Calculated properties

According to optB86b-vdW, Ba2BrF2 (P4mm) has an E_f of -3.08 eV/atom.
At the r2SCAN+rVV10 level, PN2H (R3) shows an E_f of -0.50 eV/atom.
According to r²SCAN, KNaAu₂H₆ (Cmme) has an E_f of -0.19 eV/atom.
According to r²SCAN, TaSeS (Cm) has an E_f of -1.07 eV/atom.
According to r²SCAN, CsRbPb₂F₆ (Pmc2₁) has an E_f of -2.69 eV/atom.
At the r2SCAN+rVV10 level, LiCuTeI6 (R3) shows an E_f of -0.41 eV/atom.
At the r²SCAN level, Hg₂₄Pb₁₇Se₁₁ (Cm) shows an E_f of -0.27 eV/atom.
According to r²SCAN, C15 LuRh₂ (Fd3̄m) has an E_f of -0.79 eV/atom.
According to r²SCAN, KNaTa₂O₆ (R3m) has an E_f of -2.90 eV/atom.
At the r2SCAN+rVV10 level, Th₂ZrN₃Br₃ (Pmmn) shows an E_f of -2.11 eV/atom.
At the r²SCAN level, Ca₂RhH₆ (P4/mmm) shows an E_f of -0.64 eV/atom.
At the GGA-PBE level, SrPd (Pm-3m) shows an E_f of -0.54 eV/atom.